With r²SCAN, we obtain for Ba₂CuO₆U (I4/m, #87) a V/N of 14.9 A^3/atom. With r2SCAN+rVV10, we obtain for Rb₂S₂Te (Imm2, #44) a V/N of 31.4 A^3/atom. With GGA-PBE, we obtain for O₃SnTi (R3̄, #148) a V/N of 18.1 A^3/atom. Calculations on strontium azide (Fd3̄m, #227) with r²SCAN yield a V/N of 84.2 A^3/atom. Calculations on Co₃F₁₂K₄ (P4/mmm, #123) with r2SCAN+U yield a V/N of 14.0 A^3/atom. Calculations on AlCoVZr (F4̄3m, #216) with GGA-PBE yield a V/N of 15.3 A^3/atom. With r²SCAN, we obtain for NiPd2Bi2 (P-6m2) a V/N of 19.4 A^3/atom. Calculations on B₃Be₇N₃O₇ (Pmm2, #25) with GGA-PBE yield a V/N of 6.7 A^3/atom. With r²SCAN, we obtain for CaN₂SrZn (I4mm, #107) a V/N of 17.6 A^3/atom. With r²SCAN, we obtain for HfMnCo2H (P42/mmc) a V/N of 11.8 A^3/atom. With r2SCAN+D4, we obtain for BrH₆ISi₂ (P2₁, #4) a V/N of 18.6 A^3/atom. Calculations on Na2PbCl4 (I4/mmm) with r2SCAN+rVV10 yield a V/N of 26.3 A^3/atom. Calculations on Li₅Mn₂P₄ (I4̄, #82) with r²SCAN yield a V/N of 17.4 A^3/atom. Calculations on Be3B2O6 (Cm) with r²SCAN yield a V/N of 7.0 A^3/atom. With r²SCAN, we obtain for HoLiSe₂ (R3̄m, #166) a V/N of 22.9 A^3/atom. Calculations on RhSiTi (Pnma, #62) with r²SCAN yield a V/N of 14.3 A^3/atom.